DFT results

| crystal | symmetry | system | functional | strain energy [meV atom⁻¹] | uniaxial tensile stress (negative in compression) [GPa] |
|---|---|---|---|---|---|
| TaNbRu2Cu4 | Pmm2 | +2% uniaxial strain along [001] | PET-OMAD-S (machine-learned potential) | 2.309 | 2.688 |